- a-SiO₂ surface at a coverage of 4.1 OH/nm², band of the symmetric C-H stretch of CH2 bonded to C and Si (one mode per cell) at the reacting site before the step O-H* + O-Si(nPr)Cl2* → (O)2Si(nPr)Cl* + HCl (earlier: Si(nPr)Cl3 binds at O-H and loses Cl as HCl), simulation cell of 1.5 nm²: DFT (PBEsol) (remark: one small patch, and a learned potential made the glass) average length of the stretching bonds 1.109 Å